Computed values

Formula	Space group	System	Functional	Calculated band gap [eV]
monoclinic Cu2S4ScY	No. 10	-	r²SCAN	1.34
trigonal Ca2F2S	No. 164	-	DD-r2SCANH	6.06
orthorhombic Se3SrTe	No. 19	-	HSE06	1.16
rhombohedral Ba3BeO4	No. 167	start: r²SCAN	GW (G0W0@r2SCAN)	4.73
trigonal Mn4NaO12Sr3	No. 164	-	r²SCAN	0.00
tetragonal Ge4InKS2Se8	No. 82	-	r2SCAN+rVV10	2.29
orthorhombic INaS5Zn5	No. 29	-	r2SCAN+rVV10	2.87
AgTiO2F	Ima2	-	r²SCAN	1.90
AgIn3Te2Se3	P1	-	r2SCAN+rVV10	0.78
Mg3Be4Te7	C2	-	r²SCAN	2.56
Rb4Co2W2N7	P-1	-	HSE06	1.71
MgCrPt2	P4/mmm	-	HSE06	0.00
MnTi2O5	C2/c	-	HSE06	2.24
orthorhombic Br2Cs2HfI4	No. 44	-	r2SCAN+rVV10	2.46
tetragonal As3Si5Ta4	No. 99	-	r²SCAN	0.00
orthorhombic Ca5Ge2Po2	No. 64	-	HSE06	1.42